DFT results

At the r2SCAN and HSE06 level, Ca1 Cu2 F6 in C2/m, #12 shows a frequency ω of the strongest infrared-active mode of 477 1/cm, a highest infrared intensity among the vibrational modes of 545 km/mol, a sum of infrared (IR) band intensities of 2120 km/mol and a max. polar LO freq. of 592 1/cm. According to r2SCAN+rVV10 and r2SCAN, As4 Sn2 Sr3 in P2_1/c, #14 has a frequency ω of the strongest infrared-active mode of 141 1/cm, a highest infrared intensity among the vibrational modes of 343 km/mol, a sum of infrared (IR) band intensities of 2216 km/mol and a max. polar LO freq. of 246 1/cm. According to r2SCAN+rVV10 and r2SCAN, cubic potassium antimonide has a frequency ω of the strongest infrared-active mode of 66 1/cm, a highest infrared intensity among the vibrational modes of 298 km/mol, a sum of infrared (IR) band intensities of 386 km/mol and a max. polar LO freq. of 132 1/cm. According to r2SCAN, Al2 Se1 Si1 in I-42d, #122 has a frequency ω of the strongest infrared-active mode of 460 1/cm, a highest infrared intensity among the vibrational modes of 371 km/mol, a sum of infrared (IR) band intensities of 1568 km/mol and a max. polar LO freq. of 496 1/cm. According to r2SCAN, Bi2 O4 Sr1 in I4_1, #80 has a frequency ω of the strongest infrared-active mode of 216 1/cm, a highest infrared intensity among the vibrational modes of 825 km/mol, a sum of infrared (IR) band intensities of 5279 km/mol and a max. polar LO freq. of 567 1/cm. According to r2SCAN, YGeF7 in P21/c has a frequency ω of the strongest infrared-active mode of 608 1/cm, a highest infrared intensity among the vibrational modes of 355 km/mol, a sum of infrared (IR) band intensities of 2750 km/mol and a max. polar LO freq. of 696 1/cm. According to r2SCAN, S5 Sc4 Se1 in C2/m, #12 has a frequency ω of the strongest infrared-active mode of 291 1/cm, a highest infrared intensity among the vibrational modes of 2115 km/mol, a sum of infrared (IR) band intensities of 8306 km/mol and a max. polar LO freq. of 426 1/cm. According to r2SCAN and HSE06, B4 Cu1 Er2 O10 in P2_1/c, #14 has a frequency ω of the strongest infrared-active mode of 1123 1/cm, a highest infrared intensity among the vibrational modes of 3686 km/mol, a sum of infrared (IR) band intensities of 15432 km/mol and a max. polar LO freq. of 1301 1/cm.